DFT results

When an O atom (bonded to 2 In and 1 Zn; 2.86 Å from the defect) at an O vacancy holding two H (charge +2; as one H on metal and a hydroxyl; the missing O was bonded to 2 In and 1 Zn; nearest metals In at 2.1 Å, In at 2.1 Å, Zn at 2.6 Å, Zn at 3.6 Å and Zn at 3.6 Å) in reduced-density amorphous InGaZnO4 (ρ = 5.53 g cm⁻³) is calculated with LAK on r2SCAN geometries (remark: such values missed their lab check; a learned potential made the glass), the ¹⁷O quadrupole coupling C_Q (eQV_zz/h) is 3.77 MHz.